Computed values

Crystal, Space group, Case, Functional, Remark, Result
Ta2Se3, "P21/m, monoclinic", "r²SCAN meta-GGA geometry, axes labelled c, a, b from longest to shortest", HSE06 + Boltzmann transport with a constant mean free path, not checked against measurements, "[ρ(B) − ρ(0)]/ρ(0) (orbital, B ⊥ J, mean of three axes, Bλ = 100 T nm) 3.5 %; [ρ(B) − ρ(0)]/ρ(0) (orbital, B ⊥ J, mean of three axes, Bλ = 1000 T nm) 90 %; orbital Δρ∥/ρ0 averaged over three axes at Bℓ = 100 T·nm 1.9 %; orbital Δρ∥/ρ0 averaged over three axes at Bℓ = 1000 T·nm 35 %"
amorphous SiO2 with 4.1 OH per nm², -, "reaction O-H* + MoCl5 → O-MoCl4* + HCl at a full inhibitor layer of benzotriazole (bound by benzotriazole + OH* → C6H4N3* + H2O; 2.1 per nm²), 1.45 nm² cell", r2SCAN+rVV10, one patch of a glass that a learned potential made; the slab has a lower form, transition-state Bader charge of the reacting Mo atom 2.20 e; transition-state Bader charge of the reacting Cl atom -0.49 e
thermal Ru ALD on Ru(0001) using Ru(C6H6)(TMM) followed by CH3CH2OH, -, "doses: 10 Pa for 2 s then 100 Pa for 10 s, with 5 s purges, tmm: trimethylenemethane", a mean-field microkinetic model on RPBE//rev-vdW-DF2 (worse than guessing on published processes), "this model missed its lab check; the model has no sink for the precursor's carbon, so any that stays limits growth; no growth of Ru; that may be false, as this functional puts deposition too far uphill", net Ru GPC at 100 °C 0.00 atoms/nm²; net Ru GPC at 200 °C 0.00 atoms/nm²; net Ru GPC at 300 °C 0.00 atoms/nm²; net Ru GPC at 400 °C 0.00 atoms/nm²
β-Si3N4, P63/m, "interstitial Ta, charge +3, spin 1, about S6 symmetry, nucleus: Si with 4 N at 1.69 to 1.78 Å, 2.86 Å from the atom with the most spin, mean of 6 alike", PBEsol on HSE06 geometries, -, Voronoi atomic spin population ρ 0.021 electrons
aqueous cleavage of the B-N bond of B(OH)2-NHB(NH2)2 (a cluster model of boron nitride) by F⁻, -, "associative pathway, 3 additional explicit waters, etchant concentration 1 mol/L", PBE0-D3(BJ)/SMD//B3LYP-D4, this method missed its lab check, "ΔG(INT3, adduct) vs. separated reactants at 25 °C 61.1 kJ/mol; ΔG(TS4) vs. separated reactants (B–N cleavage, 25 °C) 72.5 kJ/mol; Gibbs free energy change from the separated reactants to the product complex at 25 °C 10.4 kJ/mol"
amorphous gallium zinc oxide (1:5 Ga:Zn) with one O replaced by N, -, -, hybrid DFT (HSE06), "a learned potential made the glass; not checked against measurements, and a related check on crystals missed; a single hole may be bound too weakly", standard deviation among sites of the thermodynamic charge transition level (+1/0) 0.53 eV; standard deviation among sites of the thermodynamic charge transition level (0/-1) 0.31 eV; standard deviation across defect sites of the +1/0 thermodynamic transition level measured from the valence band edge 0.55 eV; standard deviation across defect sites of the 0/-1 thermodynamic transition level measured from the valence band edge 0.32 eV
hydrogen abstraction by the Si-terminated CoSi2(111) surface (SiH3N(C(CH3)(NCH(CH3)2))(CH(CH3)2)* → SiH2N(C(CH3)(NCH(CH3)2))(CH(CH3)2)* + H*), -, -, r2SCAN+rVV10//rev-vdW-DF2, not checked against measurements, ΔE_rxn (species adsorbed separately) -1.77 eV
"a rearranged form of bare β-Ga2O3(010), after adsorbing 10.2 HCl per nm²", -, 1.37 nm² cell, r2SCAN+rVV10, "a rebuilt layer, which a real surface needn't reach", number of cleaved back bonds in the supercell 10
isomerization of adsorbed cyclo[SiSiSi] to adsorbed open-chain SiSiSi on the (111) surface of rhodium, -, -, r2SCAN+rVV10//rev-vdW-DF2, not checked against measurements; an adsorbate's atoms are at most weakly bonded to each other; the slab's lower magnetic state isn't used, ΔE_rxn (species adsorbed separately) 0.09 eV
AlN, "P63mc, hexagonal", "primary Al recoil, one trajectory in a 192-atom wurtzite supercell at 0 K, primary knock-on atom bound to 4 N and given 61.6 eV of kinetic energy, impulse approx. 3° from [11-20] and 33° from aiming at a bonded neighbour, launch line offset 0.2 Å from the Al atom 3.1 Å ahead", r2SCAN molecular dynamics, -, displacement of the primary knock-on atom from its lattice site at 35.64 fs 2.89 Å; displacement of the primary knock-on atom from its lattice site at 53.53 fs 2.64 Å; displacement of the primary knock-on atom from its lattice site at 80.51 fs 1.94 Å; displacement of the primary knock-on atom from its lattice site at 120.18 fs 0.47 Å; displacement of the primary knock-on atom from its lattice site at 179.93 fs 0.63 Å; displacement of the primary knock-on atom from its lattice site at 269.91 fs 0.22 Å
gaseous SnCl3(acac), -, acac: acetylacetonato, PBE0-D3(BJ), -, electric dipole moment 7.21 D; highest occupied molecular orbital (HOMO) energy -7.92 eV; computed E_LUMO − E_HOMO 5.49 eV; E_ZPE 306.2 kJ/mol; standard molar entropy at 298 K 520 J/(mol K); harmonic wavenumber of the strongest infrared band 1647 1/cm
third transition state in the aqueous cleavage of the In-O bond of [In(OH)3-OSi(OH)3]⁻ (a cluster model of a silicate of In) by H3PO4, -, "3 further explicit waters, etchant at 1 mol/L, a path on which the metal first binds the new group; at this point: In-O breaks", B3LYP-D4/C-PCM, -, In(central)–O(leaving) bond length 3.265 Å; absolute value of the imaginary frequency 71 1/cm
gaseous MoF2, -, -, PBE0-D3(BJ), -, electric dipole moment 2.08 D; highest occupied molecular orbital (HOMO) energy -6.57 eV; computed E_LUMO − E_HOMO 3.93 eV; E_ZPE 8.6 kJ/mol; standard molar entropy at 298 K 292 J/(mol K); harmonic wavenumber of the strongest infrared band 671 1/cm
CH3CHCH on Al-terminated Al3Ti(110), -, -, rev-vdW-DF2, -, shortest C–Al bond length between adsorbate and surface 1.99 Å; shortest C–Ti bond length between adsorbate and surface 2.40 Å; shortest H–Ti bond length between adsorbate and surface 2.05 Å; maximum C–H bond distance in the adsorbate 1.14 Å; longest C-C bond length in the adsorbate 1.50 Å
Hf0.5Zr0.5O2:Nd (18.8 cat%) in the monoclinic P21/c phase with compensating V_O on 4.69% of sites, -, "unstressed, disorder represented by a single Hf13Zr13Nd6O61 quasirandom cell", r2SCAN+rVV10, a more distorted form of the stress-free monoclinic phase is lower, β 98.0 °; V/N_cation 36.30 Å3
"atomic Cl adsorbed on bare NiSi(010), in the setting Pnma, whose b is the shortest axis", -, at an adsorbate coverage of 0.89 per square nanometre, vdW-DF2, "the thin slab distorts; the surface is metastable, as it has a lower form", shortest bond from adsorbate Cl to surface Si 2.15 Å